ZnCuRu [#129] was studied in DFT-r2SCAN, where its shear modulus equals 71.4 GPa, its Young's modulus equals 188 GPa, its Poisson ratio equals 0.32, its density equals 9.91 g/cm³, its hydrostatic bulk modulus equals 165 GPa and its universal anisotropy index equals 4.3.